Simulation summary

crystal & space group & system & theory & formation energy E$_f$ [eV] \\
\hline
tetragonal FePtCu$_2$ & P4mm & neutral missing platinum atom, 32-site supercell, all Δμ = 0 relative to the elemental phases & r²SCAN & 2.1 \\